DFT results

Task: estimate the r2SCAN meta-GGA result for a neutral Sc vacancy (site 1 of 2) in Sc2Au2SnGe in P-4m2 (24-atom cell, from the pure elements) (remark: doubtful).
Answer: E_f 3.5 eV

Q: What does DFT (PBEsol) give for the (110) surface of B2 NiMn in Pm-3m (12.2 Å film)?
A: The E_surf is 2.0 J/m².

Q: What does SevenNet-l3i5 (machine-learned potential) give for CsTiICl2 in P4/mmm?
A: The bulk elastic modulus is 26 GPa.

Task: estimate the DFT (PBEsol) result for the (111) face of vacancy-ordered double perovskite cesium hexabromostannate in Fm-3m (6.2-Å-thick slab).
Answer: E_surf 0.1 J/m²

Q: What does r2SCAN meta-GGA give for a neutral N vacancy (site 6 of 6) in InAl5N6 in Cm (36-atom cell)?
A: The average displacement of first-nearest-neighbor atoms away from the defect site is -0.031 Å and the maximum host-atom displacement is 0.434 Å.

Q: What does r2SCAN meta-GGA give for a thin film exposing the (100) face of ThNi (roughly 14 angstroms thick)?
A: The workfunction is 2.6 eV.

As measured, Al (fcc, Fm-3m) has a mean surface energy of 1.1 J/m².
Task: estimate the DFT (PBE) result for the (111) face of alpha-aluminum (9.3-Å-thick slab).
Answer: E_surf 0.9 J/m²

Q: What does r2SCAN meta-GGA give for Sc4AlN5 in Immm?
A: The formation energy is -2.0 eV per atom.

Q: What does DFT (PBE) give for the (001) face of AuGa in Pnma (9.7-Å-thick slab)?
A: The workfunction is 4.3 eV.

Task: estimate the SevenNet-l3i5 (machine-learned potential) result for Zr2NbCN2 in Imm2.
Answer: formation energy -1.3 eV per atom

Q: What does DFT (PBE) give for a Zn atom occupying a Si lattice site (Zn_{Si}) (next to 1 Mo, 5 Si and 4 W) in W2MoSi6 in Immm (substitution level 1/18) (remark: doubtful)?
A: The D(E) averaged from about 0.4 eV below to about 0.4 eV above E_F is 0.226 states/eV per atom.

Task: estimate the DFT (PBE) result for the (100) face of NbCrN in P4/nmm (7.6-Å-thick slab) (remark: doubtful).
Answer: D(E) averaged from about 0.2 eV below to about 0.2 eV above E_F 0.843 states/eV per atom